{"formula": "interstitial H near the interface of amorphous SiO2 on β-Ga2O3(010)", "case": "1.6 Å into the amorphous SiO2 from interface 2, bonded to 1 O at charge +1, bonded to 1 Ga at charge -1, Fermi level at the VBM of β-Ga2O3, against H2 molecules", "xc": "HISS", "remark": "one site in one model; the H stays a proton, with its electrons on the stack's own atoms; not checked against measurements", "defect formation energy E_f for q = 0 [eV]": 0.69}
{"formula": "[Au(C2H7NO)(OH)] in aqueous solution", "case": "linear, singlet, ligand bound by 1 amine N, protonated at alcohol O; ligand, in any protonation state: ethanolamine", "xc": "B3LYP-D4/C-PCM with no outer waters", "O-H bond distance (most positive H) [Å]": 0.969, "zero-point energy correction [kJ mol⁻¹]": 297.1, "coordination number of Au": 2}
{"formula": "exchange reaction MoO2Br2(g) + GeH4(g) → MoH(O)2Br(g) + GeH3Br(g)", "xc": "transition-state theory with Eckart tunneling on ωB97M-V//ωB97X-D3(BJ)", "remark": "not checked against measurements", "log₁₀[k∞(100 °C)/(cm³ molec⁻¹ s⁻¹)]": -30.6, "log₁₀[k∞(200 °C)/(cm³ molec⁻¹ s⁻¹)]": -26.9, "log₁₀[k∞(300 °C)/(cm³ molec⁻¹ s⁻¹)]": -24.5, "log₁₀[k∞(400 °C)/(cm³ molec⁻¹ s⁻¹)]": -22.8}
{"formula": "amorphous Ga-Zn mixed oxide with a molar Ga-to-Zn ratio of 1:5", "case": "Zn atom (bonded to 4 O; 3.63 Å from the defect) at an O vacancy holding one H (charge +1; as H on metal; the missing O was bonded to 1 Ga and 2 Zn; nearest metals Ga at 1.8 Å, Zn at 1.9 Å, Zn at 2.4 Å, Zn at 3.3 Å and Zn at 3.6 Å)", "xc": "r²SCAN", "remark": "not checked against measurements; a learned potential made the glass; without the cell's charged background, about 0.2 eV higher per unit of positive charge; with the core hole its sign may differ", "Zn 1s binding energy shift in the initial-state approximation, relative to the Zn mean in the pristine film [eV]": 0.13, "initial-state Zn 1s core-level binding energy shift relative to the same atom in the defect-free structure [eV]": 0.15}
{"formula": "periclase (magnesia)", "case": "Pb substitutional on Mg, charge +2", "xc": "r²SCAN", "remark": "such values missed their lab check, which had only other elements; the frozen core may make Mg's shifts 10 to 20% too large", "average change in magnesium 2p binding energy from its perfect-crystal value for 9 atoms 3.1 Å from the defect center (initial-state approximation) [eV]": 0.92}
{"formula": "regular Hf-O bond near the interface of an orthorhombic Hf0.5Zr0.5O2(100) film on amorphous SiO2", "case": "0.2 Å into the orthorhombic Hf0.5Zr0.5O2 from interface 1, total charge 0, reaction: among the atoms of Hf-O + HF, a step that breaks Zr-O, Hf-O, Hf-O, Hf-O, Si-O and F-H and forms Zr-O, Hf-O, Hf-O, Si-F and O-H", "xc": "RPBE", "remark": "one path at one site in one model; an end point may not be fully relaxed; not checked against measurements", "ΔEIS vs. neutral site + HF(g) [eV]": 0.01}
{"formula": "step RuCl2(CO)3* + H* → RuCl(CO)3* + HCl* on Ru(0001) with a preadsorbed H coverage of 9.8 nm⁻²", "case": "1.02 nm² cell", "xc": "harmonic transition-state theory on optB88-vdW//rev-vdW-DF2", "remark": "the same calculation in rev-vdW-DF2 missed its lab check on clean surfaces' barriers; the barrier may be too high, as the path starts above the reactants' lowest state; the barrier may be too low, as DFT didn't follow the whole path; DFT didn't follow the whole path; may be too fast, as any rise to the separated fragments isn't counted", "log10 of the forward rate constant in site⁻¹ s⁻¹ at 200 °C and unit coverages": -1.4, "log10 of the forward rate constant in site⁻¹ s⁻¹ at 300 °C and unit coverages": 1.1, "log10 of the forward rate constant in site⁻¹ s⁻¹ at 400 °C and unit coverages": 2.9}
{"formula": "initially clean Mo(110) surface with H at a coverage of 28.6 × 10¹⁴ cm⁻²", "case": "recoil ejection of H from the surface, kick along the outward normal to the H atom, which has 1 H-Mo bond to the surface and is outermost, 0.84 nm² cell at 0 K", "xc": "r²SCAN", "pre-recoil H–Mo bond distance between the kicked species and the surface [Å]": 1.69, "pre-recoil Bader charge QB of the H that receives the kick [e]": -0.18, "mean Bader charge on the bonded Mo neighbors before the kick [e]": 0.96}
{"formula": "interstitial hydrogen near the interface between amorphous HfO2 and the underlying amorphous In2O3", "case": "2.3 Å into the amorphous In2O3 from interface 1, bonded to 1 O at charge +1, bonded to 2 In at charge -1", "xc": "HISS", "remark": "one site in one model; one charge is only metastable; includes a wider rearrangement of the stack; its depth differs with its charge; the same calculation in HSE06 missed its lab check", "(+1/-1) charge transition level above the VBM of amorphous In2O3 [eV]": 4.15}
{"formula": "bare CoSi2(111), ending in a Si-Co-Si trilayer", "case": "surface Si atom (bonded to 3 Co and 2 Si, and to Cl of the adsorbate; 0.1 Å below the adsorbate-free surface's top heavy atom; one of 2 alike) beside intact adsorbed WOCl4, coverage 0.91 per nm²", "xc": "r2SCAN+rVV10", "remark": "partly dissociated, with a bond stretched by over 18%; at best metastable, as a reacted form is lower", "d_min(Si–Co) [Å]": 2.27, "longest Si–Co bond length [Å]": 2.32, "min. Si-Si bond distance [Å]": 2.53, "longest Si-Si bond distance [Å]": 2.61, "interatomic distance of the Si-Cl bond (substrate to adsorbate) [Å]": 2.38}
{"formula": "α-cristobalite SiO2(101) with 4.9 single silanols per nm²", "case": "band of the bend of OH bonded to Si (the higher in wavenumber of 2 such; one mode per cell) at the reacting site after the step O-H* + HfCp2Cl2 → O-Hf(C5H5)2Cl* + HCl, 1.6 nm² cell", "xc": "r2SCAN+rVV10", "remark": "not checked against measurements; the product may have lower forms", "infrared band strength per cell for out-of-plane polarisation [km/mol]": 2.5}
{"formula": "an As dangling bond (backed by one As, one Ga and one In) with added OH near the interface of Al2O3 on As-terminated In0.5Ga0.5As(001)", "case": "1.3 Å into the In0.5Ga0.5As from interface 2, the lower As-terminated (001) face of In0.5Ga0.5As against Al2O3", "xc": "HSE06", "remark": "one site in one model; shallow levels aren't counted; a lower structure may be missing; the passivant also bonds to other atoms; the passivant doesn't stay bonded at the defect; the defect moves or rebonds away from this site; its depth differs with its charge", "most stable defect charge state with the Fermi energy at the valence-band maximum of In0.5Ga0.5As [e]": 0.00, "stable charge state at the CBM of In0.5Ga0.5As [e]": -2}
{"formula": "protonolysis reaction RhCl2I(g) + HI(g) → RhClI2(g) + HCl(g)", "xc": "collision-limit rate theory on ωB97M-V//ωB97X-D3(BJ)", "remark": "this method missed its lab check on rates; no saddle was found, and the real rate may be far lower; a ground state's spin is unsure; needs a change of spin, so may be far slower", "upper limit on log10 of the high-pressure limiting rate coefficient in cm³ molecule⁻¹ s⁻¹ for the singlet channel at 100 °C": -9.6, "upper limit on log10 of the high-pressure limiting rate coefficient in cm³ molecule⁻¹ s⁻¹ for the singlet channel at 200 °C": -9.6, "upper limit on log10 of the high-pressure limiting rate coefficient in cm³ molecule⁻¹ s⁻¹ for the singlet channel at 300 °C": -9.5, "upper limit on log10 of the high-pressure limiting rate coefficient in cm³ molecule⁻¹ s⁻¹ for the singlet channel at 400 °C": -9.5}
{"formula": "Sr/Nb co-doped tetragonal HfO2 (P42/nmc) with 6.25% Sr and 12.5% Nb on the cation sites", "case": "stress-free, one quasi-random Hf26Nb4Sr2O64 cell", "xc": "LDA", "remark": "the same calculation in r2SCAN+rVV10 missed its lab check; the tetragonal cell is distorted, and is tetragonal only on average; linear only in small fields; functionals disagree widely", "mean strain-clamped static permittivity, electronic plus ionic": 66.5, "lowest eigenvalue of the clamped static dielectric tensor": 19.7, "intermediate principal value of the clamped static dielectric tensor": 41.1, "largest principal low-frequency dielectric constant, clamped (fixed strain)": 138.8}
{"formula": "bulk GaF3", "sg": "R-3c", "case": "etch reaction GaF3(s) + Hdmae(g) → GaF2(dmae)(g) + HF(g) (dmae = 2-dimethylaminoethoxide)", "xc": "r2SCAN+rVV10", "overall reaction energy per atom removed [eV]": 1.83}
{"formula": "a-In–Ga–Zn–O with cation ratio In:Ga:Zn = 3:2:1", "case": "H atom (neighbours In at 1.78 Å (which has 5 O), In at 2.17 Å (5 O); nearest O at 2.21 and 2.50 Å) at interstitial H (charge -1; as H on metal; nearest metals In at 1.8 Å, In at 2.2 Å, Zn at 2.8 Å, In at 3.2 Å and Ga at 3.4 Å)", "xc": "r²SCAN", "remark": "such values missed their lab check, which had only other elements; a learned potential made the glass; usually not the lowest form at this charge", "quadrupolar coupling C_Q(²H) [MHz]": 0.049, "η (EFG)": 0.37}
{"formula": "uncoated AlN(10-10) substrate", "case": "ordered monolayer of the phosphonic acid C11H25O4P (R-PO(OH)2 → RPO3H* + H*, R = 11-hydroxyundecyl, H* on a surface anion), 2.59 molecules per nm², 2 per cell", "xc": "BEEF-vdW on rev-vdW-DF2 geometries", "remark": "not checked against measurements; protons moved, so the layer isn't quite the equation's product", "average reaction energy per adsorbate (uncoated surface and gas as reference, negative = favourable) [eV]": -6.71}
{"formula": "H2 adsorbed on Ru/Si-terminated CsCl-type RuSi(110) precovered with 15.4 F per nm²", "case": "0.97 nm² cell", "xc": "rev-vdW-DF2", "remark": "the surface itself rearranges; the layer rearranges into a lower form than its reference; an adsorbed state may be short-lived; the layer has a lower arrangement that the search missed; the search may have missed a lower arrangement of the layer; may include a further rebuilding of the surface; the layer is metastable", "adsorbate net charge from Bader charge analysis [e]": 0.03, "adsorbate-induced work function change [eV]": -0.09, "highest-frequency harmonic mode of the adsorbate [cm⁻¹]": 2523}
{"formula": "the reaction C2H6* → C2H5* + H* on Si-terminated Mo5Si3(110)", "xc": "RPBE//rev-vdW-DF2", "remark": "the barrier may be too low, as DFT didn't follow the whole path", "ETS − E(gas-phase reactant) [eV]": 1.48}
{"formula": "a shorted capacitor of monoclinic (P21/c) Hf0.5Zr0.5O2 (001) between Ir(110) electrodes", "case": "8 cation planes thick, ordered alloy, clamped to the polar phase's lattice, twofold axis a along the polar phase's long axis, fcc Ir strained to fit the film, abrupt single-domain model", "xc": "LDA on r2SCAN+rVV10 geometries", "remark": "not checked against measurements", "electric field across the film thickness (magnitude) [MV/cm]": 0.0}
{"formula": "selenium-doped GaP (F-43m) with a dopant concentration of 3.9×10²⁰ atoms/cm³ (1.56% of the phosphorus replaced)", "case": "periodic array of neutral dopants, at the undoped r2SCAN lattice, no spin-orbit coupling", "xc": "r²SCAN", "remark": "the same calculation in HSE06 missed its lab check", "computed Eg(doped) − Eg(undoped), taken between host-like band edges [eV]": -0.011}
{"formula": "the aqueous cleavage of the Mo-O bond of MoO2(OH)-OMoO2OH (a cluster model of MoO3) by HF2⁻", "case": "3 further explicit waters, etchant at 1 mol/L, a path on which the metal first binds the new group", "xc": "ωB97M-V/C-PCM//B3LYP-D4", "remark": "this method missed its lab check; a lower path may exist; the metal has fewer neighbors than in many solids, so may react far more easily than its film; the metal may hold too few waters; ωB97M-V's barriers on metals are below measured ones; forms with a further bridge, which can be much lower, were left out", "ΔG‡ at 25 °C (maximum rise in G from the reactants or any prior minimum) [kJ mol⁻¹]": 45.5, "log10 of the reaction rate per bond in 1/s from the Eyring equation at 25 °C with 1 M etchant": 4.8}
{"formula": "amorphous Ga-Zn mixed oxide with a molar Ga-to-Zn ratio of 5:1", "case": "Ga atom (bonded to 5 O; 3.53 Å from the defect) at an O vacancy holding two H (charge +2; as one H on metal and a hydroxyl; the missing O was bonded to 3 Ga; nearest metals Ga at 1.8 Å, Ga at 2.0 Å, Ga at 2.2 Å, Ga at 3.1 Å and Zn at 3.6 Å)", "xc": "LAK on r2SCAN geometries", "remark": "such values missed their lab check; a learned potential made the glass", "⁷¹Ga quadrupolar coupling constant C_Q [MHz]": 11.7}
{"formula": "a-In–Ga–Zn–O with cation ratio In:Ga:Zn = 2:1:2", "case": "hydroxyl's O at interstitial H (charge +1)", "xc": "HSE06 on r2SCAN geometries", "remark": "such values missed their lab check; a learned potential made the glass; some sites aren't minima in HSE06; some sites include a lasting rearrangement of the glass", "¹⁷O NMR quadrupolar coupling magnitude abs(C_Q), averaged over 28 sites [MHz]": 5.20, "28-site minimum of the magnitude of C_Q = eQV_zz/h for O-17 [MHz]": 3.02, "largest absolute ¹⁷O quadrupole coupling constant C_Q among 28 sites [MHz]": 7.07, "1σ spread in the magnitude of C_Q(¹⁷O) across 28 sites [MHz]": 1.05, "size of the quadrupole coupling C_Q of ¹⁷O, mean over the 4 sites where it's bonded to 2 In [MHz]": 6.06, "average absolute ¹⁷O quadrupole coupling constant C_Q for the 3 sites where O is bonded to 2 In and 1 Ga [MHz]": 3.85}
{"formula": "the reaction HI* → H* + I* on Si-terminated tetragonal WSi2(112) precovered with 14.5 O per nm²", "case": "1.24 nm² cell", "xc": "r2SCAN+rVV10//rev-vdW-DF2", "remark": "the same calculation in rev-vdW-DF2 missed its lab check on clean surfaces' barriers; the surface itself rearranges; the layer has a lower arrangement that the search missed; the barrier may be too high, as the path starts above the reactants' lowest state; the layer rearranges into a higher form than its reference, and a lower one may exist; may include a further rebuilding of the surface", "activation energy from the adsorbed reactant [eV]": 2.09}
{"formula": "clean (111) surface of aluminum", "case": "surface Al atom (bonded to 3 Al, and to 5 C and Pt of the adsorbate; 2.3 Å above the adsorbate-free surface's top heavy atom) beside reacted Pt(MeCp)Me3 (split into C3H9Pt (on Al) and C6H7 (on Al)), coverage 0.91 per nm²", "xc": "PBEsol ΔSCF on r2SCAN+rVV10 geometries", "remark": "its lab check passed, but had no case like this; other products may be lower", "Al 2p3/2 BE (vs. EF, one-point calibration to experiment) [eV]": 73.55, "aluminum 2p3/2 core-electron binding energy shift (ΔCEBE) from the same level in the substrate [eV]": 0.91}
{"formula": "amorphous Al3O3N network", "case": "reaction Al-N + H2 → Al-H + H-N of one molecule with one Al-N bond, lowest found in a search over such bonds", "xc": "rev-vdW-DF2 on r2SCAN+rVV10 geometries", "remark": "barely checked against measurements; a learned potential made the glass; probably about 0.2 eV too low, to judge by coupled cluster on molecules; the search is unsure in glasses with a metal", "TS energy (relative to the isolated molecule and bare glass) [eV]": 1.31}
{"formula": "the transition state of the gas-phase protolysis SiBr3NH2 + NH3 → SiBr2(NH2)2 + HBr", "case": "singlet path", "xc": "ωB97X-D3(BJ)", "imag. freq. (abs. value) [cm⁻¹]": 91, "Hirshfeld partial charge summed over the first reactant's atoms [e]": -0.33}
{"formula": "alpha-Al2O3", "sg": "R-3c", "case": "Zn on Al's site next to Zr on Al's site, charge -1, spin 1/2, about C1 symmetry, nucleus: Zn with 6 O at 1.91 to 2.24 Å, part of the defect, 2.82 Å from the atom with the most spin", "xc": "r2SCAN on HSE06 geometries", "remark": "the isotropic part lacks core polarization", "isotropic part of the zinc-67 hyperfine coupling [MHz]": 0.91, "b(⁶⁷Zn) (hyperfine convention A∥ = a + 2b) [MHz]": 0.39}
{"formula": "zinc-blende InP", "sg": "F-43m", "case": "Sn on In's site next to a vacancy of P, charge +1, spin 1/2, about Cs symmetry, nucleus: P with 3 In at 2.57 Å and 1 Sn at 2.61 Å, 4.83 Å from the atom with the most spin", "xc": "HSE06", "remark": "this charge is never the stable one; the isotropic part lacks core polarization", "A_iso(³¹P) [MHz]": 71.3, "dipolar ³¹P hyperfine coupling T (A∥ = A_iso + 2T) [MHz]": 8.66}
{"formula": "aluminum trifluoride (AlF3)", "case": "aluminum recoil atom, α-AlF3 structure, bonded to 6 F, 176-atom cell at 0 K, kicked about 3° off [10-10], 40° from pointing at a bonded neighbour, on a line that passes 1.1 Å from the F atom 1.4 Å ahead, one trajectory after a recoil of 81 eV", "xc": "r2SCAN molecular dynamics", "PE at 408.01 fs, referenced to the perfect lattice [eV]": 24.09, "PE at 610.06 fs, referenced to the perfect lattice [eV]": 16.88}
{"formula": "reactant complex of the gas-phase oxygen transfer Cu(acac) + N2O → CuO(acac) + N2", "case": "singlet; acac: acetylacetonate", "xc": "r2SCAN-D4//ωB97X-D3(BJ)", "remark": "not checked against measurements", "enthalpy relative to the separated reactants at 298 K [kJ mol⁻¹]": -96.5}